Calculated properties

harmonic transition-state theory on optB88-vdW//rev-vdW-DF2 predicts that *MoO2I2 → *MoO2I + *I on Mo(110) predosed with hydrogen to 10.7 atoms nm⁻² (slab cell with a surface area of 1.12 nm²) (remark: the same calculation in rev-vdW-DF2 missed its lab check on clean surfaces' barriers; it may split as it lands; may be too fast, as any rise to the separated fragments isn't counted) has a log10 of the forward rate constant in s⁻¹ (200 °C) of 11.4, a log10 of the forward rate constant in s⁻¹ (300 °C) of 11.6 and a log10 of the forward rate constant in s⁻¹ (400 °C) of 11.7.
harmonic transition-state theory on r2SCAN+rVV10//rev-vdW-DF2 gives the reaction Ru(CH2CHCHCH2)(PhEt)* → Ru(CH2CHCHCH)(PhEt)* + H* on Ru(10-15) precovered with 1.2 PhEt per nm² (1.69 nm² cell, PhEt: ethylbenzene) (remark: the same calculation in rev-vdW-DF2 missed its lab check on clean surfaces' barriers; an adsorbate's ring lies on the surface, and has nearly left its metal; may be too fast, as any rise to the separated fragments isn't counted) a log10 of the forward rate constant in s⁻¹ (200 °C) of 9.4, a log10 of the forward rate constant in s⁻¹ (300 °C) of 10.0 and a log10 of the forward rate constant in s⁻¹ (400 °C) of 10.4.
harmonic transition-state theory on optB88-vdW//rev-vdW-DF2 gives the reaction CCHCHCC* → CCHCHC* + C* on Rh(100) (remark: the same calculation in rev-vdW-DF2 missed its lab check on barriers) a log10 of the forward rate constant in s⁻¹ (200 °C) of 2.1, a log10 of the forward rate constant in s⁻¹ (300 °C) of 3.8, a log10 of the forward rate constant in s⁻¹ (400 °C) of 5.1 and a log10 of the backward rate constant in s⁻¹ (300 °C, per site at unit coverages) of -3.6.
harmonic transition-state theory on rev-vdW-DF2 predicts that the reaction HCOOH* → COOH* + H* on Ir(111) precovered with 3.9 CO per nm² (1.03 nm² cell) (remark: this method missed its lab check on clean surfaces' barriers) has a log10 of the forward rate constant in s⁻¹ (200 °C) of 5.1, a log10 of the forward rate constant in s⁻¹ (300 °C) of 6.5, a log10 of the forward rate constant in s⁻¹ (400 °C) of 7.4 and a log10 of the backward rate constant in s⁻¹ (300 °C, per site at unit coverages) of 2.2.
harmonic transition-state theory on rev-vdW-DF2 predicts that the reaction Al(N(CH3)2)(iPr-amd)* → Al(iPr-amd)* + N(CH3)2* on Al/Cu-terminated θ-CuAl2(101) (iPr-amd: N,N'-diisopropylacetamidinate) (remark: this method missed its lab check on barriers) has a log10 of the forward rate constant in s⁻¹ (200 °C) of 5.7, a log10 of the forward rate constant in s⁻¹ (300 °C) of 7.2, a log10 of the forward rate constant in s⁻¹ (400 °C) of 8.2 and a log10 of the backward rate constant in s⁻¹ (300 °C, per site at unit coverages) of 10.1.
harmonic transition-state theory on optB88-vdW//rev-vdW-DF2 gives the elementary step Al(C2H5)3* → Al(C2H5)2* + C2H5* over the Al termination of Al3Ti(110) in the presence of preadsorbed chlorine (10.0 atoms/nm²) (slab cell with a surface area of 1.4 nm²) (remark: the same calculation in rev-vdW-DF2 missed its lab check on clean surfaces' barriers; the surface itself rearranges; the layer has a lower arrangement that the search missed; may include a further rebuilding of the surface; no saddle was found on the path; may be too fast, as any rise to the separated fragments isn't counted) a log10 of the forward rate constant in s⁻¹ (200 °C) of 7.9, a log10 of the forward rate constant in s⁻¹ (300 °C) of 9.2 and a log10 of the forward rate constant in s⁻¹ (400 °C) of 10.1.
harmonic transition-state theory on rev-vdW-DF2 gives Al(CH3)3* + ZrBr4* → Al(CH3)3Br* + ZrBr3* on the Al-terminated (110) surface of D0₂₃ ZrAl3 (remark: this method missed its lab check on barriers; close to its periodic image, so may depend on the cell's size) a log10 of the forward rate constant in s⁻¹ (200 °C, per site at unit coverages) of -4.1, a log10 of the forward rate constant in s⁻¹ (300 °C, per site at unit coverages) of -1.1, a log10 of the forward rate constant in s⁻¹ (400 °C, per site at unit coverages) of 1.0 and a log10 of the backward rate constant in s⁻¹ (300 °C, per site at unit coverages) of 5.2.
harmonic transition-state theory on optB88-vdW//rev-vdW-DF2 gives Cl loss from adsorbed Si2Cl6 to give SiCl2SiCl3* and Cl* on the Ni/Si termination of NiSi(111) after preadsorption of 1.7 CH2CHCH2/nm² (slab cell with a surface area of 1.16 nm²) (remark: the same calculation in rev-vdW-DF2 missed its lab check on clean surfaces' barriers; may be too fast, as any rise to the separated fragments isn't counted) a log10 of the forward rate constant in s⁻¹ (200 °C) of 5.3, a log10 of the forward rate constant in s⁻¹ (300 °C) of 6.6, a log10 of the forward rate constant in s⁻¹ (400 °C) of 7.5 and a log10 of the reaction probability per collision from the gas (300 °C, if the layer doesn't block it) of -3.6.